* zinc telluride (110)/CsS(101) stack: r2SCAN+rVV10 work of separation 0.420 J/m², shortest distance across 2.31 Å, interface dipole 2.12 eV